Calculated properties

| compound | system | theory | remark | result |
|---|---|---|---|---|
| monoclinic Ga₂O₃ | Fe-Li pair (Fe_Ga–Liᵢ), energetically preferred configuration in each charge state | r2SCAN | the pair may not be bound; not checked against measurements | relaxation volume (charge +2, Fermi level at the valence band top) 5.4 Å³; relaxation volume (charge +2, Fermi level at the conduction band bottom) 19.9 Å³ |
| amorphous SiO2 with 4.1 OH per nm² | band of the antisymmetric Si-O stretch of O bonded to two Si (one mode per cell) at the reacting site after the step O-H* + SiMe3(NEt2) → O-SiMe2(NEt2)* + CH4, 1.5 nm² cell | r²SCAN+rVV10 | such values missed their lab check in r2SCAN+rVV10; one small patch, and a learned potential made the glass; the product may have lower forms | harmonic wavenumber 1151 cm-1; harmonic wavenumber with D in place of H 1150 cm-1 |